Simulation summary

Crystal	Space group	Case	Method	Remark	Density of states within about 0.2 eV of the Fermi level [states/eV per atom]
BaGa2Si2	Cmcm	(110) surface, 11.9 Å film	r²SCAN+SOC	doubtful	0.277
Al6AuLa2Ge4	R-3m, #166	(10-11) slab, 3.7 Å slab	PBEsol	-	0.509